Computed values

| Crystal | Case | Method | Remark | Result |
|---|---|---|---|---|
| As-substituted Si3Ge (P-4m2, 2.08% of Ge atoms replaced, dopant density 2.5×10²⁰ cm⁻³) | ordered alloy, neutral dopants in a periodic supercell, undoped r2SCAN lattice parameters, without SOC | TASK on r²SCAN geometries | not checked against measurements | shift of the valence band maximum on doping, referenced to the host atomic cores -0.017 eV; valence-band-edge spectral weight after doping 99 %; arsenic character of the valence band edge 0.4 %; ΔEC on doping (host-core aligned) -0.067 eV; CBM spectral weight 96 %; proportion of the CBM wavefunction residing on As 2.7 % |
| bromine-doped 2H-WS2 (P63/mmc) at a doping concentration of 2.3×10²¹ cm⁻³ (6.25% of S sites) | bulk layered material, ordered neutral dopants, lattice constants fixed at pristine r2SCAN+rVV10 values, SOC neglected | r²SCAN on r²SCAN+rVV10 geometries | not checked against measurements | shift of the valence band maximum on doping, referenced to the host atomic cores -0.054 eV; valence-band-edge spectral weight after doping 97 %; bromine character of the valence band edge 0.4 %; ΔEC on doping (host-core aligned) -0.252 eV; CBM spectral weight 83 %; proportion of the CBM wavefunction residing on Br 5.0 % |
| Zr-doped InGaZnO4 (R3m, 6.25% of Ga sites, 7.7×10²⁰ cm⁻³) | crystal with separate Ga and Zn layers, neutral dopants in a periodic supercell, undoped r2SCAN lattice parameters, without SOC | r2SCAN | not checked against measurements | shift of the valence band maximum on doping, referenced to the host atomic cores -0.025 eV; valence-band-edge spectral weight after doping 96 %; zirconium character of the valence band edge 0.1 %; ΔEC on doping (host-core aligned) 0.035 eV; CBM spectral weight 97 %; proportion of the CBM wavefunction residing on Zr 0.5 % |
| As-substituted Si3Ge (P-4m2, 1.56% of Ge atoms replaced, dopant density 1.9×10²⁰ cm⁻³) | ordered alloy, neutral dopants in a periodic supercell, undoped r2SCAN lattice parameters, without SOC | TASK on r²SCAN geometries | not checked against measurements | shift of the valence band maximum on doping, referenced to the host atomic cores -0.012 eV; valence-band-edge spectral weight after doping 99 %; arsenic character of the valence band edge 0.3 %; ΔEC on doping (host-core aligned) -0.055 eV; CBM spectral weight 97 %; proportion of the CBM wavefunction residing on As 2.0 % |
| InGaZnO4:Be (R3m, 11.1% substitution on the Zn site, [Be] = 1.4×10²¹ cm⁻³) | crystal with separate Ga and Zn layers, neutral dopants in a periodic supercell, undoped r2SCAN lattice parameters, without SOC | HSE06 on r²SCAN geometries | not checked against measurements | shift of the valence band maximum on doping, referenced to the host atomic cores -0.042 eV; valence-band-edge spectral weight after doping 82 %; beryllium character of the valence band edge 0.1 %; ΔEC on doping (host-core aligned) 0.009 eV; CBM spectral weight 100 %; proportion of the CBM wavefunction residing on Be 0.6 % |
| InAs:Se (F-43m, N_Se = 5.6×10²⁰ cm⁻³, 3.12% of As sites) | periodic doping, neutral charge state, lattice vectors held at pristine r2SCAN+rVV10 values, SOC off | r2SCAN | not checked against measurements | shift of the valence band maximum on doping, referenced to the host atomic cores -0.065 eV; valence-band-edge spectral weight after doping 98 %; selenium character of the valence band edge 1.4 %; ΔEC on doping (host-core aligned) -0.074 eV; CBM spectral weight 99 %; proportion of the CBM wavefunction residing on Se 1.1 % |
| molybdenum-doped SnO2 (P42/mnm) with [Mo_Sn] = 8.6×10²⁰ cm⁻³ (3.12% of that sublattice) | neutral dopants in a periodic supercell, undoped r2SCAN lattice parameters, without SOC | r2SCAN | not checked against measurements; dopant states pin the Fermi level, so the carrier count is an estimate | shift of the valence band maximum on doping, referenced to the host atomic cores -0.004 eV; valence-band-edge spectral weight after doping 100 %; molybdenum character of the valence band edge 0.0 %; VBM exchange splitting ΔEex (minority − majority) 0.004 eV; ΔEC on doping (host-core aligned) 0.107 eV; CBM spectral weight 96 % |
| SiGe:Bi (F-43m, N_Bi = 2.2×10²⁰ cm⁻³, 0.926% of Ge sites) | ordered alloy, neutral dopants in a periodic supercell, undoped r2SCAN lattice parameters, without SOC | LAK on r²SCAN geometries | not checked against measurements | shift of the valence band maximum on doping, referenced to the host atomic cores -0.010 eV; valence-band-edge spectral weight after doping 100 %; bismuth character of the valence band edge 0.6 %; ΔEC on doping (host-core aligned) -0.034 eV; CBM spectral weight 96 %; proportion of the CBM wavefunction residing on Bi 2.7 % |